Computed values

crystal, space group, case, theory, remark, result
CaC6, No. 194, "neutral Ca monovacancy, 42-atom simulation cell", DFT-r2SCAN, -, mean radial displacement of the defect's first coordination shell (positive outward) -0.026 angstrom; largest displacement magnitude among host-lattice atoms 0.054 angstrom
Nb2PdSe6, No. 12, "neutral Se monovacancy (site 2 of 3), 27-atom simulation cell", r2SCAN+rVV10, -, mean radial displacement of the defect's first coordination shell (positive outward) 0.005 angstrom; largest displacement magnitude among host-lattice atoms 0.274 angstrom
RbTlS5, Cm, "neutral S vacancy (site 1 of 3), 28-atom cell", DFT-HSE06, -, mean radial displacement of the defect's first coordination shell (positive outward) -0.967 angstrom; largest displacement magnitude among host-lattice atoms 1.780 angstrom
PdPtRuTa, No. 47, "neutral Pt-on-Ta antisite, 32-atom simulation cell", DFT-r2SCAN, -, mean radial displacement of the defect's first coordination shell (positive outward) 0.019 angstrom; largest displacement magnitude among host-lattice atoms 0.044 angstrom
TiPd3, I4/mmm, "neutral Pd vacancy (site 1 of 2), 32-atom cell", DFT-r2SCAN, -, mean radial displacement of the defect's first coordination shell (positive outward) -0.046 angstrom; largest displacement magnitude among host-lattice atoms 0.073 angstrom
Cd5PbS3Se3, No. 8, "neutral Cd monovacancy (site 3 of 5), 36-atom simulation cell", DFT-HSE06, -, mean radial displacement of the defect's first coordination shell (positive outward) 0.103 angstrom; largest displacement magnitude among host-lattice atoms 0.288 angstrom
Al4As3Sb, Amm2, "neutral Sb vacancy, 48-atom cell", DFT-r2SCAN, -, mean radial displacement of the defect's first coordination shell (positive outward) -0.396 angstrom; largest displacement magnitude among host-lattice atoms 0.526 angstrom
LaGe2NbO8, No. 82, "neutral Nb monovacancy, 60-atom simulation cell", DFT-r2SCAN, -, mean radial displacement of the defect's first coordination shell (positive outward) 0.616 angstrom; largest displacement magnitude among host-lattice atoms 1.174 angstrom
Al2GaAg3, No. 59, "neutral Ag monovacancy (site 1 of 2), 24-atom simulation cell", DFT-r2SCAN, -, mean radial displacement of the defect's first coordination shell (positive outward) -0.057 angstrom; largest displacement magnitude among host-lattice atoms 0.118 angstrom
Pd11In5, P2/m, "neutral Pd vacancy (site 6 of 7), 32-atom cell", DFT-r2SCAN, -, mean radial displacement of the defect's first coordination shell (positive outward) -0.043 angstrom; largest displacement magnitude among host-lattice atoms 0.259 angstrom
Mo8VTaSi6, No. 5, "neutral Si monovacancy (next to 8 Mo, 1 Ta and 1 V), 32-atom simulation cell", DFT-r2SCAN, -, mean radial displacement of the defect's first coordination shell (positive outward) -0.037 angstrom; largest displacement magnitude among host-lattice atoms 0.162 angstrom
Si8Ge3Sn5, P1, "neutral Si vacancy (site 6 of 8), 32-atom cell", DFT-r2SCAN, doubtful: a label or description may not fit the structure that was computed, mean radial displacement of the defect's first coordination shell (positive outward) -0.574 angstrom